First-principles data

La$_{2}$MgFeO$_{6}$ (C2/m, No. 12)
functional: r²SCAN+U
bulk over shear modulus: 2.05
longitudinal sound speed: 6.27 km/s
transverse sound speed: 3.41 km/s
mean sound speed: 3.81 km/s
Debye temperature: 495 K
minimum lattice thermal conductivity: 1.4 W/(m K)

TiAl$_{8}$ (I4/mmm, No. 139)
functional: r2SCAN meta-GGA
remark: metallic, and in good metals electrons carry most of the heat
bulk over shear modulus: 4.31
longitudinal sound speed: 6.48 km/s
transverse sound speed: 2.73 km/s
mean sound speed: 3.08 km/s
Debye temperature: 365 K
minimum lattice thermal conductivity: 1.0 W/(m K)

Sc$_{2}$Mg$_{5}$Al (Amm2, No. 38)
functional: r2SCAN meta-GGA
remark: metallic, and in good metals electrons carry most of the heat
bulk over shear modulus: 1.84
longitudinal sound speed: 6.24 km/s
transverse sound speed: 3.51 km/s
mean sound speed: 3.90 km/s
Debye temperature: 417 K
minimum lattice thermal conductivity: 0.95 W/(m K)

BaGeSb (P-6m2, No. 187)
functional: r²SCAN+rVV10
remark: metallic, and in good metals electrons carry most of the heat
bulk over shear modulus: 3.74
longitudinal sound speed: 3.08 km/s
transverse sound speed: 1.37 km/s
mean sound speed: 1.54 km/s
Debye temperature: 144 K
minimum lattice thermal conductivity: 0.32 W/(m K)